DFT results

HISS gives a neutral indium vacancy defect (Vac_In) in In2 Pd7 Sr3 (C2/m, no. 12) (36-atom cell) a density of electronic states g(E) within roughly 0.4 eV on either side of the Fermi level of 0.304 states/eV per atom.
HSE06 hybrid DFT predicts that Pb substituting for Al (site 3 of 3) in HfNi4Al3 (P4/mmm) (1 in 12) has a ΔE_sub of 2.3 eV.
MS1 gives the (110) facet of Cs1 O1 (Cmce, no. 64) (13.3 Å film) a theoretical E_gap of 1.2 eV.
HSE06 hybrid DFT predicts that a neutral germanium vacancy defect (Vac_Ge) (9-fold site) in Ge1 Nb1 Ti1 (P-62m, no. 189) (27-atom cell) has a density of electronic states g(E) within roughly 0.4 eV on either side of the Fermi level of 0.401 states/eV per atom.
r2SCAN meta-GGA predicts that selenium at the tellurium position (Se_Te) in Te1 V3 (Pm-3n, no. 223) (1 in 8) has a density of electronic states g(E) within roughly 0.4 eV on either side of the Fermi level of 0.607 states/eV per atom.
HSE06+D3(BJ) predicts that an isolated sheet of I2 O1 Th1 (R3m, no. 160) (2 layers) has a theoretical min. direct gap of 2.473 eV.
BEEF-vdW predicts that an isolated sheet of As2 O3 (C2, no. 5) (4 layers) has an ionization energy of 6.1 eV.
HSE06 hybrid DFT predicts that the (110) facet of Cr2 Ga1 Se8 V2 (Imm2, no. 44) (5.0 Å film) (remark: doubtful: this k-mesh is coarse for a metal) has an ionization energy of 6.0 eV.
HSE06 hybrid DFT predicts that a thin (10-10)-oriented layer of Sb2 Sn1 Ti6 (about 12 Å thick (on the ordered crystal's own axes)) has a density of electronic states g(E) within roughly 0.2 eV on either side of the Fermi level of 0.597 states/eV per atom.
BEEF-vdW gives a neutral H interstitial in TaMoCo5Al (Amm2) (32-atom cell, from the pure elements) (remark: doubtful: it includes the strain energy of another functional's geometry) a formation enthalpy of 0.6 eV.
DFT-LDA gives Cl1 Sb1 Se1 (R-3m, no. 166) an orientationally averaged effective hole mass (harmonic average) of 1.333 m_e.
DFT (PBEsol) gives the (11-20) facet of Ge1 Se1 Sn1 Te1 (R3m, no. 160) (4.2 Å film) an E_surf of 0.3 J/m2.